DFT results

PtPd8 (space group I4/mmm) by PET-OMAD-S (machine-learned potential) → bulk modulus 213 GPa
AuAgSb (space group F-43m) by PET-MAD-S 1.6 (machine-learned potential) → bulk modulus 81 GPa
CoPt2Sc (space group P4/mmm, #123) by GGA-PBEsol → bulk modulus 204 GPa
Sn3S5Se (space group Cm) by PET-MAD-S 1.6+D3(BJ) (machine-learned potential) → bulk modulus 39 GPa
MgHg2Zn2Se5 (space group I-4m2) by GGA-PBEsol → bulk modulus 55 GPa
Au3CsSe2 (space group C2/m, #12) by PET-MAD-S 1.6 (machine-learned potential) → bulk modulus 13 GPa
Al6AsN5 (space group P31m, #157) by GGA-PBEsol → bulk modulus 167 GPa
PtPd3As (space group C2/m) by PET-MAD-S 1.6 (machine-learned potential) → bulk modulus 157 GPa
Ni5Sc4Sr (space group P4/mmm, #123) by GGA-PBEsol → bulk modulus 94 GPa
GePdSe4 (space group P2/m, #10) by rVV10 → bulk modulus 40 GPa
Pd3Se4 (space group C2/m) by HSE06 → bulk modulus 75 GPa
NiRhSi2 (space group P4mm, #99) by optPBE-vdW (remark: doubtful: the cell is unstable against strain in DFT) → bulk modulus 172 GPa
AgPt2Ru3 (space group Cm, #8) by PET-OMat-S (machine-learned potential) → bulk modulus 221 GPa
ordered Mg0.5Hg0.5Te (space group I-42d, #122) by GGA-PBEsol → bulk modulus 39 GPa
Ag3AuIn4O8 (space group R-3m) by SevenNet-l3i5+D3(BJ) (machine-learned potential) → bulk modulus 120 GPa
Se2F (space group P1) by rVV10 → bulk modulus 21 GPa